First-principles data

Crystal & System & Method & Remark & Result \\
\hline
isolated neutral S–Ta atom pair & zero of energy at infinitely separated atoms, lowest electronic state obtained & scalar-relativistic MP2 & not checked against measurements; lacks spin-orbit coupling, which matters here & interaction energy ΔE$_{int}$ at 0.9 Å 196.1 eV; interaction energy ΔE$_{int}$ at 1 Å 122.4 eV; interaction energy ΔE$_{int}$ at 1.2 Å 48.69 eV; interaction energy ΔE$_{int}$ at 1.3 Å 30.29 eV; interaction energy ΔE$_{int}$ at 1.4 Å 16.78 eV; interaction energy ΔE$_{int}$ at 1.5 Å 7.955 eV \\
isolated neutral F–F diatomic system & for the lowest-energy unrestricted determinant found & scalar-relativistic r2SCAN & - & mean-square total spin ⟨S²⟩ at a distance of 0.7 Å 0.00; mean-square total spin ⟨S²⟩ at a distance of 0.8 Å 0.00; mean-square total spin ⟨S²⟩ at a distance of 0.9 Å 0.00; mean-square total spin ⟨S²⟩ at a distance of 1 Å 0.00; mean-square total spin ⟨S²⟩ at a distance of 1.1 Å 0.00; mean-square total spin ⟨S²⟩ at a distance of 1.2 Å 0.00 \\
the gas-phase reaction Hf(CF3)(OMe)3 → Hf(CF3)(OMe)2 + OMe & - & r2SCAN-D4//PBE0-D3(BJ) & not checked against measurements; a species has a lower, rearranged form & ΔH$_{diss}$(298 K) of the bond 497.9 kJ/mol \\
bare Ir(111) & O atom (in O3Ru; bonded to Ru) of reacted RuO4 (split into O3Ru (on Ir) and O (on Ir)), coverage 0.98 per nm² & r2SCAN ΔSCF on r2SCAN+rVV10 geometries & not checked against measurements; other products may be lower & O 1s XPS chemical shift referenced to O bonded to Ru in the free RuO$_{4}$ molecule after addition of the adsorbate-free surface's work function -4.47 eV; initial-state part of BE(O 1s) + Φ(adsorbate-free surface) − BE(1s of Ru-bonded O in RuO$_{4}$ gas) -0.90 eV; screening term in ΔE$_{B}$(O 1s) relative to Ru-bound O in RuO$_{4}$(g), with the adsorbate-free work function φ added to the Fermi-referenced E$_{B}$ -3.57 eV \\